DFT results

crystal & functional & work of separation W_sep [J m-2] & minimum interfacial distance [Å] & interface dipole (ID) [eV] \\
\hline
Cm AlGa3N4(010) [wurtzite (11-20)]/F-43m BeTe(110) interface & r2SCAN+rVV10 & 0.999 & 1.57 & -0.000359 \\